OH-terminated amorphous SiO₂ (4.1 OH/nm²), reaction O-H* + SiPh(OMe)3 → O-SiPh(OMe)2* + MeOH (first ligand exchange), 1.45 nm² surface cell by transition-state theory on r2SCAN+rVV10 (remark: this method missed its lab check on barriers; one patch of a glass that a learned potential made) -> log10 of the surface reaction rate constant in s⁻¹, starting from the adsorbed state, at 100 °C -4.1, log10 of the surface reaction rate constant in s⁻¹, starting from the adsorbed state, at 200 °C -0.6, log10 of the surface reaction rate constant in s⁻¹, starting from the adsorbed state, at 300 °C 1.7, log10 of the surface reaction rate constant in s⁻¹, starting from the adsorbed state, at 400 °C 3.3
monoclinic (P21/c) Hf0.5Zr0.5O2 with S on 3.12% of the anion sites, stress-free, one quasi-random Hf16Zr16O62S2 cell by HSE06 on r2SCAN+rVV10 geometries (remark: not checked against measurements) -> ΔE_HOMO relative to the polar Pca2_1 phase, aligned at the anions -0.03 eV, CBM position referenced to the CBM of the polar Pca21 phase, using anion alignment -0.12 eV
Si-O bond breaking by H2O in the water-solvated Si(OH)F₂-OSiH₃ cluster model of SiO₂, pure water, 3 explicit water molecules added, via the associative pathway by ωB97M-V/C-PCM//B3LYP-D4 (remark: this method missed its lab check; the change with temperature is unreliable) -> per-bond log10 TST rate (rate in s⁻¹) in water alone at T = 80 °C 4.9, per-bond log10 TST rate (rate in s⁻¹) in water alone at T = 160 °C 4.8
amorphous silicon oxycarbide with 9% C and no H (modelled as Si42C10O64), one Ar atom, at one cell's bottleneck, in a ring of 6 Si, 1 C and 5 O atoms, centred 1.79 Å from the nearest atom of the undisturbed glass, closest contact Ar to O 2.44 Å by transition-state theory on r2SCAN+rVV10 (remark: not checked against measurements; the glass is a bond-switching model; uncertain by an order of magnitude or more; a real film may be far more permeable) -> log10 permeability coefficient (mol m⁻¹ s⁻¹ Pa⁻¹) for that cell at 200 °C, dilute gas -47.4, log10 permeability coefficient (mol m⁻¹ s⁻¹ Pa⁻¹) for that cell at 400 °C, dilute gas -37.6, log10 permeability coefficient (mol m⁻¹ s⁻¹ Pa⁻¹) for that cell at 900 °C, dilute gas -27.7
an isolated pair of neutral K and Cd atoms, lowest electronic state found, relative to the separate atoms by scalar-relativistic ωB97M-V (remark: not checked against measurements) -> V(r = 0.6 Å) 954.3 eV, V(r = 0.7 Å) 559.0 eV, V(r = 0.8 Å) 335.0 eV, V(r = 0.9 Å) 210.4 eV, V(r = 1 Å) 138.0 eV, V(r = 1.1 Å) 93.24 eV
clean (110) surface of tungsten, reaction HfCp(NMe2)3 → C11H22HfN3* + H* (by C-H scission; HfCp(NMe2)3 = (cyclopentadienyl)tris(dimethylamido)hafnium) at a full inhibitor layer of bis(dimethylamino)dimethylsilane (bound by SiMe2(NMe2)2 → SiC4H12N* + C2H6N*; 1.3 per nm²), 1.48 nm² supercell, gas pressure 10 Pa by transition-state theory on r2SCAN+rVV10 (remark: not checked against measurements; assumes that the H is carried off; the inhibitors move aside, over an unknown barrier; with estimated vibrations) -> log10 of the net turnover frequency in s⁻¹ at 150 °C, neglecting competing reactions -14.0, log10 of the net turnover frequency in s⁻¹ at 250 °C, neglecting competing reactions -12.7, log10 of the net turnover frequency in s⁻¹ at 350 °C, neglecting competing reactions -11.7
amorphous In-Ga-Zn-O (In:Ga:Zn = 2:1:2), O atom (bonded to 1 Ga and 3 Zn; 3.31 Å from the defect) at an O vacancy holding one H (charge +1; as H on metal; the missing O was bonded to 2 In and 2 Zn; nearest metals Zn at 1.8 Å, Zn at 1.9 Å, In at 2.2 Å, In at 2.6 Å and Ga at 3.4 Å) by r2SCAN (remark: such values missed their lab check; a learned potential made the glass) -> ¹⁷O C_Q -1.86 MHz, electric field gradient asymmetry parameter 0.32
α-quartz germanium dioxide (P3₁21, #152), Cu hopping between interstitial positions, path: the lowest for long-range travel along one line, charge +1 by r2SCAN (remark: not checked against measurements) -> activation energy for migration under hydrostatic strain, volume change -1.5% 0.235 eV, activation energy for migration under hydrostatic strain, volume change +1.5% 0.222 eV, Em at -2% biaxial (001) in-plane strain 0.256 eV, Em at +2% biaxial (001) in-plane strain 0.205 eV, minimum hopping barrier among orientations at ε = -1% under uniaxial stress σ ∥ [100] 0.238 eV, minimum hopping barrier among orientations at ε = +1% under uniaxial stress σ ∥ [100] 0.214 eV